Simulation summary

compound	space group	method	result
Zr3NiPt2Zn2Al	Amm2	DFT (r2SCAN)	Ni–Al nearest-neighbor distance 2.42 Å; Ni–Zn nearest-neighbor distance 2.51 Å; Pt–Al nearest-neighbor distance 2.69 Å; Zr–Ni nearest-neighbor distance 2.77 Å; Zr–Pt nearest-neighbor distance 2.78 Å
ordered Ta0.5Nb1.5Ru	Cmmm	DFT (r2SCAN)	Nb–Ru nearest-neighbor distance 2.73 Å; Ta–Nb nearest-neighbor distance 2.77 Å
Ba(C2H2O4)(C2O4)·2H2O	C2/c	r2SCAN+rVV10	H–O nearest-neighbor distance 0.97 Å; C–O nearest-neighbor distance 1.22 Å; Ba–O nearest-neighbor distance 2.80 Å
LiGaMo2O8	P-1	DFT (r2SCAN)	Mo–O nearest-neighbor distance 1.71 Å; Ga–O nearest-neighbor distance 1.93 Å; Li–O nearest-neighbor distance 1.97 Å
Ag2TcF8	C2/m	r2SCAN+rVV10	Tc–F nearest-neighbor distance 1.88 Å; Ag–F nearest-neighbor distance 2.17 Å
Mg3Si2	C2/c	DFT (r2SCAN)	nearest-neighbour Si–Si distance 2.46 Å; Mg–Si nearest-neighbor distance 2.66 Å
V6PdPt	Pm-3	DFT (r2SCAN)	nearest-neighbour V–V distance 2.39 Å; V–Pd nearest-neighbor distance 2.68 Å; V–Pt nearest-neighbor distance 2.68 Å
Ca2PbI6	R-3m	r2SCAN+rVV10	Ca–I nearest-neighbor distance 3.14 Å; Pb–I nearest-neighbor distance 3.23 Å
cubic perovskite barium zirconium trisulfide	-	r2SCAN+rVV10	Zr–S nearest-neighbor distance 2.51 Å; Ba–S nearest-neighbor distance 3.54 Å
ZrCo6Ga5	Cmmm	DFT (r2SCAN)	Co–Ga nearest-neighbor distance 2.47 Å; Zr–Co nearest-neighbor distance 2.58 Å
Ho3Pd2Ga9	Immm	DFT (r2SCAN)	nearest-neighbour Ga–Ga distance 2.49 Å; Pd–Ga nearest-neighbor distance 2.58 Å; Ho–Pd nearest-neighbor distance 3.03 Å; Ho–Ga nearest-neighbor distance 3.05 Å
Fe2GaO4	C2/c	r2SCAN+U	Ga–O nearest-neighbor distance 1.86 Å; Fe–O nearest-neighbor distance 2.03 Å